Simulation summary

Crystal, Symmetry, Case, Method, Remark, Result, measured
GaN, -, (Cd(Ga)–Ge(Ga)) defect complex, HSE06, -, E_bind (> 0 is attractive) for E_F at the VBM 0.16 eV; E_bind (> 0 is attractive) for E_F at midgap 0.53 eV; E_bind (> 0 is attractive) for E_F at the CBM 0.53 eV; E_bind (> 0 is attractive) for neutral defects 3.26 eV, -
SrFe3O(PO4)3(10-1) surface, P21/m, SrO termination above P, r2SCAN+U, -, γ_surf 2.02 J/m^2, -
Zn2BeO3(100) surface, Imm2, Zn2BeO3 termination above Zn2BeO3, r2SCAN, -, Δz of surface Be (positive away from the slab center) -0.38 Å; Δz of surface Zn (positive away from the slab center) -0.14 Å, -
SrMg3SiN4, I41/a, "Co(Mg), 16f site at (0.02, 0.41, 0.56)", r2SCAN with HSE06 band edges, -, (+2/+1) thermodynamic transition level above the valence band edge 0.37 eV; (+2/+1) thermodynamic transition level below the conduction band edge 3.39 eV; (+1/0) thermodynamic transition level above the valence band edge 1.31 eV; (+1/0) thermodynamic transition level below the conduction band edge 2.46 eV; (0/−1) thermodynamic transition level above the valence band edge 2.67 eV; (0/−1) thermodynamic transition level below the conduction band edge 1.09 eV, -
Mg2B24C, P-4n2, "Va(B), Wyckoff position 8i (0.08, 0.33, 0.6), at the chemical potential limit that most favours the defect", r2SCAN with HSE06 band edges, -, defect formation energy E^f for a mid-gap Fermi level 3.28 eV, -
BaCaMgSbP, Cmc21, "interstitial H, in the growth that favours it most", r2SCAN+rVV10 with HSE06 band edges, -, defect formation energy E^f for a mid-gap Fermi level 0.95 eV, -
B32 NaIn(100) surface, -, half a layer of NaIn termination above NaIn, r2SCAN, -, isotropic part of the surface stress tensor (positive for tension) 0.7 N/m, -
Al5C3N(21-30) surface, P63mc, Al3CN termination above Al4C4, r2SCAN, -, isotropic part of the surface stress tensor (positive for tension) 0.5 N/m, -
ferroelectric orthorhombic HfO2, -, Mg(Hf), r2SCAN, the host may rearrange around Mg_Hf(0), metastable (0/−1) thermodynamic transition level above the valence band edge 0.16 eV, -
anti-Ruddlesden-Popper Sr4P2O(110) surface, I4/mmm, "half a layer of Sr termination above Sr2P2O, from the bulk band edges", r2SCAN+rVV10, -, electron affinity χ 0.70 eV, -
La6MoO12, R-3, -, r2SCAN, -, volume per atom 16.0 Å3/atom, -
La5Mo2O12, P1, "(010) surface, ending in O (out of 4 O) over LaMo2O4 and, on the other side, ending in 3 O (out of 4 O) over 2 La", r2SCAN+U, -, γ_avg 1.14 J/m^2; mean direction-averaged surface stress (tensile positive) 1.0 N/m, -
tetragonal SnO, P4/nmm, "diffusion of interstitial N, q=-1", r2SCAN, "In r2SCAN a form with the displaced host atom further from the guest, or the host further rearranged, lies up to 0.5 eV below the lowest compact form", "barrier to migration along the (0 0 1) plane 1.44 eV; E_m (3D, upper bound) 2.49 eV", -
Y2Hf2O5Se2, I4/mmm, Va(Se), r2SCAN with HSE06 band edges, further charges may be stable, "zero-phonon energy for electron capture at a centre of charge +2 1.62 eV; lattice reorganization energy λ (e⁻ capture, initial q = +2) 0.60 eV; average phonon energy ⟨ħω⟩ for electron trapping at a defect of charge +2 42 meV; lower bound on the HR factor for electron capture at charge +2 14.1; classical NMP barrier (e⁻ capture, initial charge state +2) 0.44 eV; photoluminescence peak energy for radiative recombination of a conduction-band electron with the defect in charge state +2 1.03 eV", -
AgCd2AlS4, I-42m, Fe(Al), DD-RSH-CAM, -, (0/−1) thermodynamic transition level above the valence band edge 1.95 eV; (0/−1) thermodynamic transition level below the conduction band edge 1.18 eV, -
orthorhombic AgInS2, -, "F(S), Wyck. 4a, frac. coords. 0.09 0.13 0.38, most defect-favoring growth limit", r2SCAN with HSE06 band edges, further charges may be stable, defect formation energy E^f for a mid-gap Fermi level 0.74 eV, -
triclinic WO3(100) surface, P-1, "half a layer of O termination above O and W, from the bulk band edges", r2SCAN, -, electron affinity χ 6.04 eV, WO3 (P21/c): electron affinity 6.4 eV
2H-WS2, -, (O(S)–Va(W)) defect complex, HSE06, -, spin magnetic moment in the 0 charge state 0 μB; spin magnetic moment in the -1 charge state 1 μB, -
RbTiBr3(010) surface, P-1, "RbBr termination above 2 Br, from the bulk band edges", r2SCAN+U+rVV10, -, IP 4.16 eV, -
Ca6GaN5, P63/mcm, "Li(Ca), Δμ at the growth limit of lowest defect ΔH_f", r2SCAN with HSE06 band edges, -, defect formation energy E^f for a mid-gap Fermi level 1.72 eV, -
ScxY1−xAl3 (x = 0.75), Pm-3m, random solid solution, r2SCAN, -, enthalpy of mixing 6.7 meV/atom; ΔH_mix/[x(1 − x)] 0.144 eV per shared site; mass density 3.23 g/cc; volume expansion relative to Vegard's rule 0.1 %, -
Ti5S8, C2/m, -, r2SCAN, -, formation energy from the elements -1.61 eV per atom, -
ScAlN2, Pmc21, "Va(Sc), Δμ at the growth limit of lowest defect ΔH_f", r2SCAN with HSE06 band edges, -, defect formation energy E^f for a mid-gap Fermi level 5.17 eV, -
VMoC(0001) surface, P3m1, Mo termination above C, r2SCAN, -, vacuum work function 4.65 eV, -